Computed values

Crystal & Space group & Functional & Remark & E$_{f}$ [eV/atom] \\
\hline
MgHg2ZnS4 & I-42m & PET-OMAD-S (machine-learned potential) & - & -0.65 \\
Y$_{3}$GaAl$_{2}$N$_{6}$ & #156 & LDA & - & -1.39 \\
ReAg$_{8}$ & #139 & r²SCAN+rVV10 & - & 0.40 \\
Rb$_{2}$TeS$_{2}$ & #36 & r²SCAN+D4 & doubtful: it includes the strain energy of another functional's geometry & -1.00 \\